Formula & Symmetry & System & Theory & Result \\
\hline
CuZn2GaS4 & I-42m & - & r²SCAN & B0 82 GPa \\
TaNb5O8(PO4)4F2 & P21/c & - & HSE06 & calculated energy band gap 4.1 eV \\
Mg3Si2 & No. 127 & - & r²SCAN & mass density 2.25 g/cm³; energy relative to the most stable decomposition products 125 meV per atom; cohesive energy per atom 2.95 eV/atom; density of states at the Fermi level 0.23 per eV per atom \\
Li7Ta7WO24 & No. 146 & - & r²SCAN & average volume per atom 11 Å³ per atom \\
Mg6Cu7 & No. 166 & - & r²SCAN & formation energy -0.1 eV/atom \\
LiThCu4 & F-43m & (331) surface & r²SCAN & surface energy σ 1.4 J m⁻² \\
Cs3Pd4Sn2 & No. 69 & - & r2SCAN+rVV10 & average volume per atom 40 Å³ per atom \\
Ag2BiBrClF3 & No. 2 & - & an optimally tuned hybrid (PBE-based, with a spin-orbit correction) & calculated direct–fundamental bandgap difference (optimally tuned hybrid functional) 0.00 eV \\
Mg5Pt11Ge2 (115) & No. 123 & - & r²SCAN & surface energy σ 1.4 J m⁻² \\
Ag2Al2TeS3 & C2 & - & HSEsol & calculated energy band gap 2.5 eV \\
V4Se3S & No. 187 & - & r²SCAN & average volume per atom 18 Å³ per atom \\
Ga7Se10 & No. 155 & - & r2SCAN+rVV10 & average volume per atom 25 Å³ per atom \\
Cu6Cd6Al5GeS18 & No. 6 & - & r2SCANh & average volume per atom 21 Å³ per atom \\
LiCu5Pt6O12 (21-1) & No. 10 & - & r²SCAN & r²SCAN adsorption energy of H2O -1.39 eV; r²SCAN adsorption energy of NH3 -2.20 eV; r²SCAN relative adsorption energy ΔΔE_ads(H2O − NH3) 0.81 eV \\
Ba2Ca(BO3)2 & No. 12 & - & r²SCAN & magnetization M 0.0 μB per atom \\
Li4CuB4 & No. 164 & - & r2SCAN+rVV10 & mass density 2.24 g/cm³; energy relative to the most stable decomposition products 129 meV per atom; cohesive energy per atom 4.05 eV/atom; density of states at the Fermi level 0.18 per eV per atom \\